Computed values

HF(ads) → F(ads) + H(ads) on Ru(0001) with 9.8 F atoms per nm² preadsorbed, slab cell with a surface area of 1.02 nm²
functional: RPBE//rev-vdW-DF2
remark: not checked against measurements; an adsorbed state may be short-lived
reaction energy (each species adsorbed separately): 0.59 eV

the reaction NHNH* → 2 NH* on Mo(110)
functional: r2SCAN+rVV10//rev-vdW-DF2
remark: not checked against measurements
reaction energy (each species adsorbed separately): -2.61 eV

H-terminated Si(111) (one H per surface Si atom), etch step (*Si)GeH2Cl → *SiH + GeHCl(g) (GeHCl leaving), A_cell = 1.15 nm²
functional: r2SCAN+rVV10
remark: this method missed its lab check on desorption
reaction energy (to the separated products): 1.68 eV

NH3* dissociation to NH2* + H* on Cl/Rh(111) with 4.0 Cl atoms/nm², slab cell with a surface area of 1.01 nm²
functional: rev-vdW-DF2
remark: not checked against measurements
reaction energy (each species adsorbed separately): 0.45 eV

amorphous SiO2 with 4.1 OH groups per square nanometer, reaction O-H* + (O)2Si(OEt)2* → (O)3Si(OEt)* + EtOH (later ligand exchange; following O-H* + Si(OEt)4 → O-Si(OEt)3* + EtOH and then O-H* + O-Si(OEt)3* → (O)2Si(OEt)2* + EtOH; the grafted Si is bonded to two O of the surface), in-plane supercell area 1.45 nm²
functional: HSE06-D3(BJ)//r2SCAN+rVV10
remark: not checked against measurements; may be largely strain; one patch of a glass that a learned potential made
reaction energy (to the separated products): 1.70 eV
reaction energy (to the adsorbed products, before desorption): 0.90 eV
desorption energy of the gaseous product: 0.80 eV

clean (111) surface of copper, reaction RuO4 → RuO4* (between the inhibitors) at a full inhibitor layer of benzenethiol (bound by PhSH → C6H5S* + ½ H2; 5.4 per nm²), less one molecule per cell,, in-plane cell area 1.48 nm²
functional: r2SCAN+rVV10
remark: not checked against measurements; the inhibitors move aside, over an unknown barrier
reaction energy (from the separated reactants to the adsorbed products): -2.71 eV

amorphous Si3N4 with 4.3 NH2 and 4.3 NH per nm², reaction NH2* + toluidine → C7H8N* + NH3 (toluidine = p-toluidine), 1.16 nm² cell
functional: rev-vdW-DF2//r2SCAN+rVV10
remark: not checked against measurements; its edge-sharing tetrahedra may be unusually reactive; one patch of a glass that a learned potential made; the slab has a lower form
reaction energy (from the separated reactants to the adsorbed products): -0.73 eV
reaction energy (from the separated reactants to the separated products): -0.25 eV
desorption energy of the gaseous product: 0.48 eV

loss of one O atom from adsorbed CF2O to the W(110) surface, leaving CF2* and O*
functional: r2SCAN+rVV10//rev-vdW-DF2
remark: not checked against measurements
reaction energy (each species adsorbed separately): -1.30 eV

Ir(111) with 1.0 F per nm² on its terrace, etch step *IrF4 + *F → IrF5(g) (the Ir is an adatom, and takes F from the terrace), 1.02 nm² cell
functional: RPBE//r2SCAN+rVV10
remark: not checked against measurements; other bonds change too
reaction energy (to the adsorbed products, before desorption): 0.51 eV

reaction H2* + Br* → HBr* + H* on Al-terminated γ-TiAl(110)
functional: optB88-vdW//rev-vdW-DF2
remark: not checked against measurements
reaction energy (each species adsorbed separately): 0.70 eV

amorphous MoO3 with 4.1 OH/nm² (model of the native oxide on Mo), reaction [C6H6N]* + MoO2Cl2 → Cl* + [C6H6N]MoO2Cl at a full inhibitor layer of aniline (bound by aniline + OH* → C6H6N* + H2O; 2.7 per nm²), in-plane cell area 1.46 nm²
functional: rev-vdW-DF2//r2SCAN+rVV10
remark: not checked against measurements; one patch of a glass that a learned potential made
reaction energy (from the separated reactants to the adsorbed products): -0.49 eV
reaction energy (from the separated reactants to the separated products): 0.36 eV

amorphous HfO2 (6.7 F nm⁻²), ligand transfer F* + Hacac → acac* + HF, which hands acac to a top Hf atom (originally bonded to 5 F and 1 O), 1.19 nm² slab cell
functional: ωB97M-V//r2SCAN+rVV10
remark: not checked against measurements; one patch of a glass that a learned potential made; the product has a lower form; the surface is metastable, as it has a lower form
reaction energy (from the separated reactants to the separated products): 0.40 eV
desorption energy of the gaseous product: 1.08 eV

bare TiN(100), reaction HfCl4 → HfCl3* + Cl* at a full inhibitor layer of butanethiol (bound by BuSH → C4H9S* + ½ H2; 5.6 per nm²), 1.78 nm² cell
functional: rev-vdW-DF2//r2SCAN+rVV10
remark: not checked against measurements; other bonds change too; the inhibitors move aside, over an unknown barrier; the reference layer relaxed to a lower form
reaction energy (from the separated reactants to the adsorbed products): 0.95 eV